We ran PBEsol on a Ba-for-Sr substitution (Ba_Sr) in cubic Sr2MgAg [#225] (on 1 of 16 sublattice sites) and found that its average DOS within approximately ±0.4 eV of the Fermi level is 0.797 states/eV per atom.

When NiGeO3 [R-3] is calculated with rigid-ion Morse (force field), the compression modulus is 200 GPa.

We ran r2SCAN on a Cl-for-F substitution (Cl_F) (6-fold site) in tetragonal Cs2RbTiF6 [#87] (on 1 of 18 sublattice sites) and found that its lattice parameter a is 6.567 Å, its lattice parameter c is 9.698 Å, its mean distance between the dopant and the closest atom is 2.480 Å and its relative change in volume per atom is 4.532 %.

We ran r2SCAN on Ga substituting for Si in FeCoSi [Pnma] (12.5% Ga) and found that its average DOS within approximately ±0.4 eV of the Fermi level is 0.675 states/eV per atom, its spin polarization near the Fermi level is -46.19 %, its total magnetic moment per cell is 24.35 μB and its maximum atom-resolved spin moment is 2.586 μB.

When cubic Laves phase ZrNi2 is calculated with PBEsol, the calculated VBM–CBM gap is 0.00 eV.

When trigonal InSnBi [#156] is calculated with PBEsol, the lowest optical-branch frequency at the BZ center (negative for an imaginary mode) is 16.25 cm-1.

When a (0001)-oriented surface of hexagonal AcAt3 [#176] (t_film = 12.3 Å) is calculated with SCAN+rVV10, the IP is 5.84 eV.

We ran HSE06 on a Zr-for-Ti substitution (Zr_Ti) (site 2 of 3) in tetragonal Ti5MoCo4 [#123] (on 1 of 20 sublattice sites) and found that its average DOS within approximately ±0.4 eV of the Fermi level is 0.673 states/eV per atom.

When a (110)-oriented surface of cubic MgPtPdGe [#216] (t_film = 8.8 Å) is calculated with r2SCAN, the avg. NN distance rNN is 2.589 Å, the height difference between the highest and lowest nuclei in the film is 6.937 Å and the min. internuclear distance is 2.478 Å.

We ran HSE06 on a (100)-oriented surface of monoclinic Sc5SiS5 [#12] (t_film = 11.0 Å) and found that its average DOS within approximately ±0.2 eV of the Fermi level is 0.268 states/eV per atom.

We ran r2SCAN on monoclinic Y6Pd3In23Sn [#10] and found that its lattice parameter a is 6.602 Å, its b is 12.02 Å and its lattice parameter c is 10.43 Å.

We ran r2SCAN+SOC on a neutral Pt-on-Ga antisite (site 2 of 3) in Ba2Pt3PdGa4 [C222] (30-atom cell) and found that its average DOS within approximately ±0.4 eV of the Fermi level is 0.474 states/eV per atom.